Simulation summary

formula; space group; case; functional; remark; result
ScIn3Al4N8; C2; neutral In vacancy (site 1 of 2), 32-atom cell; HSE06; doubtful: the cell, or its vacuum, may be too small for this result; "calculated maximum gap around the Fermi energy 1.749 eV; calculated energy of the lowest unoccupied state relative to the highest occupied state 1.749 eV; total spin magnetic moment of the cell 1 Bohr magnetons; largest local magnetic moment (spin contribution) 0.666 Bohr magnetons"
SrAlSiH; -; (11-20) film, about 8 Å thick, with Br for the outermost H; rev-vdW-DF2; -; VBM depth below vacuum 4.57 eV
Ru2CoCu(11-20) surface; P-6m2, #187; 3.9 Å slab; LDA; -; net spin moment 0.65 μ_B/atom
Rb4CaBr6; R-3c; -; HSE06; -; "calculated maximum gap around the Fermi energy 5.329 eV; calculated energy of the lowest unoccupied state relative to the highest occupied state 5.329 eV"